Calculated properties

Crystal; Symmetry; Method; K0 [GPa]; experiment
ScRhSi3; Cmmm; PET-OMAD-S (machine-learned potential); 126; -
SrPt3Ga4; P4/mmm; HSE; 103; -
Sc5Zn4Al; P4/mmm; GGA-PBEsol; 83; -
YVO4; I41/amd; GGA-PBEsol; 138; bulk modulus = 138 GPa
Cd2SeTe; I-42d; Stillinger-Weber (force field); 48; -
CuAgZnSnS4; I-4; GGA-PBEsol; 73; -
TaW5Mo6; Immm; EAM (force field); 282; -
Ti3Ir2NiGa2Si; Amm2; r²SCAN; 194; -